Computed values

PBE0-D3(BJ) on r2SCAN+rVV10 geometries run on a-Si:H with 10 at.% H (H12Si108 model), reaction Si-Si + HBr → Si-Br + H-Si of one molecule with one Si-Si bond, at one 2.29 Å bond picked as typical, with the attacked Si bonded to 1 H and 3 Si, and the leaving Si to 4 Si at angles of 103°, 113° and 123° to the bond (remark: a learned potential made the glass; the attacked bond doesn't fully break) finished: calculated zone-center band gap of the transition-state supercell = 2.17 eV, calculated product-state energy gap of the cell at the Gamma point = 2.11 eV
PBE0-D3(BJ) on r2SCAN+rVV10 geometries run on Zn2SiO4 (amorphous), reaction Zn-O + NH3 → Zn-NH2 + H-O of one molecule with one Zn-O bond, at one 1.98 Å bond picked as typical, with the attacked Zn bonded to 4 O, and the leaving O to 1 Si and 2 Zn at angles of 100° and 121° to the bond (remark: a learned potential made the glass; the attacked bond doesn't fully break) finished: calculated zone-center band gap of the transition-state supercell = 4.31 eV, calculated product-state energy gap of the cell at the Gamma point = 4.14 eV
PBE0-D3(BJ) on r2SCAN+rVV10 geometries run on In2O3 (amorphous), reaction In-O + HCl → In-Cl + H-O of one molecule with one In-O bond, at one 2.24 Å bond picked as typical, with the attacked In bonded to 6 O, and the leaving O to 4 In at angles of 90°, 110° and 167° to the bond (remark: a learned potential made the glass; the molecule falls apart with no barrier) finished: calculated product-state energy gap of the cell at the Gamma point = 2.96 eV
PBE0-D3(BJ) on r2SCAN+rVV10 geometries run on OH-containing amorphous SiO2 (OH/Si molar ratio 1/6, cell composition Si36O75H6), reaction Si-O + H2S → Si-SH + H-O of one molecule with one Si-O bond, at one 1.59 Å bond picked as typical, with the attacked Si bonded to 4 O, and the leaving O to 2 Si at an angle of 172° to the bond (remark: the glass is a bond-switching model) finished: calculated HOMO–LUMO gap at Γ of the initial molecule-free cell = 8.26 eV, calculated Γ-point band gap of the supercell in the pre-reaction complex = 6.05 eV
PBE0-D3(BJ) on r2SCAN+rVV10 geometries run on amorphous GeS2, reaction S-S + HBr → S-Br + H-S of one molecule with one S-S bond, at one 2.06 Å bond picked as typical, with the attacked S bonded to 1 S and 1 Ge, and the leaving S to 1 S and 1 Ge at an angle of 102° to the bond (remark: a learned potential made the glass; the highest of 2 saddles; a higher saddle may lie on the way) finished: calculated zone-center band gap of the transition-state supercell = 2.31 eV
PBE0-D3(BJ) on r2SCAN+rVV10 geometries run on SnO2 (amorphous), reaction Sn-O + NH3 → Sn-NH2 + H-O of one molecule with one Sn-O bond, at one 2.07 Å bond picked as typical, with the attacked Sn bonded to 5 O, and the leaving O to 3 Sn at angles of 113° and 128° to the bond (remark: a learned potential made the glass; the attacked bond doesn't fully break) finished: calculated zone-center band gap of the transition-state supercell = 2.67 eV, calculated product-state energy gap of the cell at the Gamma point = 2.89 eV
r2SCAN+rVV10 run on Si2N2O (amorphous), reaction Si-O + H2S → Si-SH + H-O of one molecule with one Si-O bond, at one 1.64 Å bond picked as typical, with the attacked Si bonded to 1 O and 3 N, and the leaving O to 2 Si at an angle of 133° to the bond (remark: a learned potential made the glass; the attacked bond doesn't fully break) finished: calculated zone-center band gap of the transition-state supercell = 3.33 eV, calculated product-state energy gap of the cell at the Gamma point = 3.30 eV
PBE0-D3(BJ) on r2SCAN+rVV10 geometries run on Hf2Si2O5N2 (amorphous), reaction Hf-O + HCl → Hf-Cl + H-O of one molecule with one Hf-O bond, at one 1.97 Å bond picked as typical, with the attacked Hf bonded to 4 O and 2 N, and the leaving O to 2 Hf at an angle of 132° to the bond (remark: a learned potential made the glass; the molecule falls apart with no barrier; the attacked bond doesn't fully break) finished: calculated product-state energy gap of the cell at the Gamma point = 4.99 eV